Crystal, Space group, Functional, Result
YMg4Ga2, Cmmm, r2SCAN, reflectance trough wavelength 700 nm; minimum reflectance of the dip 61 %
GaTaZr, #46, r2SCAN, L* 77; redness (a*) 0.00; b* coordinate in CIELAB colour space 0.00; C* (CIELAB color) 0.00
Ac₂PrNa₃Te₆, #12, r2SCAN+rVV10, m*h (20° off [101̄]) 0.46 m0; hole mass along the b-axis 1.9 m0; m*h (21° off [101]) 1.9 m0
Rb₂TeCl₂F₄, #139, r2SCAN+rVV10, main component Vzz of the EFG tensor at Rb -6.69 ×10²¹ V/m²; asymmetry parameter of the electric field gradient at Rb 0.00; absolute value of the nuclear quadrupole coupling constant of rubidium 21.6 MHz; Rb NQR frequency ν_NQR (highest line) 10.8 MHz; main component Vzz of the EFG tensor at Te -12.2 ×10²¹ V/m²; asymmetry parameter of the electric field gradient at Te 0.00
Al₂PtIrNi₂Mn₂, #115, r2SCAN, Mn magnetic moment 3.78 Bohr magnetons; Ir magnetic moment 0.45 Bohr magnetons; Pt magnetic moment 0.25 Bohr magnetons
IrRhLa₂Ge₄, #38, r2SCAN, imaginary dielectric function ε2 (interband only) at 0.5 eV 40; imaginary dielectric function ε2 (interband only) at 0.75 eV 28; imaginary dielectric function ε2 (interband only) at 1 eV 21; imaginary dielectric function ε2 (interband only) at 1.25 eV 19; imaginary dielectric function ε2 (interband only) at 1.5 eV 17; imaginary dielectric function ε2 (interband only) at 2 eV 14
Y₃ErS₆, #148, r2SCAN+rVV10, formation energy -2.39 eV atom⁻¹
CaB₂S₄, #66, r2SCAN, electron DOS mass mde 0.60 m0; 300 K effective density of conduction-band states NC 1.2e+19 cm^-3; energy offset of the second conduction band from the first 0.83 eV; hole mass 0.67 m0; DOS effective mass m*_DOS (holes) 1.5 m0; effective valence band density of states (300 K) 4.6e+19 cm^-3
HfTh₂Ca₃As₆, #12, r2SCAN+rVV10, calculated lowest direct bandgap 0.82 eV; calculated band gap with SOC 0.11 eV
Mn2VO5, C2/c, r2SCAN+U, elastic stiffness C46 -5.9 GPa
BiIn₄Te₂, #12, r2SCAN+rVV10, DOS at the Fermi level (SOC included) 0.31 per eV per atom
Au6ZnSn2, Cmmm, r2SCAN, cell volume per atom 20.0 Å^3/atom
C₂₀H₂₀N₆NiO₁₀, #2, r2SCAN+rVV10, shear modulus 6.1 GPa; Young's modulus (Y) 16.7 GPa; Poisson's ratio 0.37; theoretical density 1.79 g/cm³; bulk modulus 18.0 GPa; elastic anisotropy (universal index) 10
YAl11, I41/amd, r2SCAN, first-neighbor distance r(Al–Al) 2.64 Å; Y–Al nearest-neighbor distance 3.40 Å
AlAsO4, I-4, r2SCAN, electron eff. mass (ab plane) 0.58 m0; electron effective mass along [001] 0.54 m0
ZnSiP, #12, r2SCAN shifted to the HSE06 gap, "calculated absorption threshold measured from the band-gap energy 0.80 eV; E_onset (direct absorption, α = 10/μm) 2.80 eV; α at 589 nm (direct transitions only) 2.9 per μm; ideal solar cell efficiency for a 0.5 μm thick absorber with direct absorption only 11.4 %"